Calculated properties

| Compound | Symmetry | Case | Theory | Result |
|---|---|---|---|---|
| Cd2PbSnS4 | Cmmm | in the unit cell of Hg2PbSnS4 | DFT (r2SCAN) | mean nearest-neighbor separation 2.823 Å; mean Cd-site bond distance (CN = 6) 2.845 Å |
| RbTlPtI6 | F-43m | - | DFT-PBEsol | wavenumber of the lowest-lying optical phonon at the Brillouin zone centre (negative if imaginary) -35.54 cm⁻¹ |
| Al3P2As | P3m1 | biaxially strained by +2.4% in the (0001) plane, cell otherwise fixed | DFT (LDA) | electron effective mass 0.33 mₑ |
| BaTe3 | P-42_1m | - | DFT-PBE | computed band gap 0.84 eV |
| CoNi3SiGe3 | Pm | - | MACE-MPA-0 (machine-learned potential) | average volume per atom 13.1 A^3/atom |
| HfZrTa2Se8 | P2/m | +4.5% biaxial strain in the (001) plane | r2SCAN+D3(BJ) | average volume per atom 25.1 A^3/atom |
| Fe3In2 | R-3m | -0.5% (0001) biaxial strain | PET-OMat-S (machine-learned potential) | average volume per atom 16.0 A^3/atom |
| WSe2 | - | 2D form, biaxial strain ε_∥ = +1% | DFT-PBEsol | electron effective mass 0.32 mₑ |